Q: What does ωB97M-V/SMD//B3LYP-D4 give for the aqueous Si(OH)3-OSi(OH)3 + H2SO4 reaction (Si–O cleavage, SiO2 cluster model) (associative mechanism, not the lowest pathway located, 3 additional explicit waters, preformed etchant complex at 1 mol/L) (remark: this method missed its lab check)?
A: The Gibbs free energy barrier at 25 °C (largest rise from the reactants or any preceding minimum) is 73.8 kJ mol⁻¹.

Q: What does r²SCAN-D4//ωB97X-D3(BJ) give for the gas-phase dissociative electron attachment e⁻ + SiMe3(SMe) → SiMe3⁻ + SMe (remark: not checked against measurements)?
A: The thermochemical onset at 0 K is 2.96 eV.

Task: estimate the DD-PBE0 result for the F_O defect in a-In-Ga-Zn-O with a cation ratio of In:Ga:Zn = 3:1:1 (n-type limit (E_F at the CBM), references ½F2 and ½O2) (remark: a learned potential made the glass; not checked against measurements; the sites that gave a value needn't be typical; some sites trap no further electrons; some of its traps are shallow in r2SCAN, and may ionise in a larger cell).
Answer: formation energy spread (1σ) over sites at charge -1 0.66 eV

Task: estimate the DD-r²SCAN result for a substitutional P impurity at the S site in zinc-blende ZnS in #216 (energetically preferred configuration in each charge state) (remark: not checked against measurements).
Answer: charge-state +1 relaxation volume, Fermi level pinned to the valence band edge 17.2 Å3, relaxation volume at charge +1, Fermi level at the bottom of the conduction band 27.1 Å3, lower bound over defect orientations of the formation energy change per unit tensile biaxial strain in the (001) plane, charge +1, Fermi level at VBM -113 meV/%, largest (most positive) strain derivative of the formation energy among defect orientations, (001) biaxial tension, charge state +1, Fermi level at the valence band maximum 20 meV/%, rate of change of the formation energy with uniaxial-stress tensile strain along [110], q = +1, Fermi energy at the valence band edge, lowest value over orientations -58 meV/% and maximum strain derivative of the defect formation energy over orientations, uniaxial tension along [110], charge state +1, Fermi level at the VBM 47 meV/%

Task: estimate the r²SCAN on HSE06 geometries result for a Ga-site vacancy in zinc-blende GaAs (charge 0, spin 3/2, about C3v symmetry, nucleus: As with 3 Ga at 2.46 Å, with the most spin).
Answer: net spin within the atom's Voronoi cell 0.547 electrons

Q: What does r²SCAN molecular dynamics give for one impact of a neutral 25 eV Ar atom on adsorbate-free buckled-dimer Si(100)-p(2×2) surface (incident along the normal, on a line that passes 1.79 Å from Si at the top and 0.84 Å from Si 1.4 Å below the top, slab at 0 K) (remark: not checked against measurements; one trajectory, not a mean)?
A: The number of substrate bonds left broken is 0.00.

Q: What does B3LYP-D4/C-PCM give for the third transition state in the aqueous cleavage of the Si-Si bond of Si(OSiH3)(SiH3)2-SiH3 (a cluster model of silicon under its native oxide) by water (3 further explicit waters, in pure water, associative path; at this point: 3 H transfers)?
A: The internuclear distance of the scissile Si–Si bond to the leaving group is 3.995 Å and the imaginary frequency (absolute value) is 887 cm⁻¹.

Task: estimate the PBE0-D3(BJ)//ωB97X-D3(BJ) result for gaseous Mo(EtCp)(CO)2 (name: dicarbonyl(ethylcyclopentadienyl)molybdenum) (remark: not checked against measurements).
Answer: vertical electron affinity 1.33 eV, adiabatic electron affinity (EA_a) 1.57 eV and vertical photodetachment energy of the anion 1.87 eV